Calculated properties

1. Al4CeNi (space group Cmcm): r2SCAN meta-GGA Bader volume averaged over Ce sites 21.1 Å3, Bader volume averaged over Ni sites 27.2 Å3, Bader volume averaged over Al sites 14.4 Å3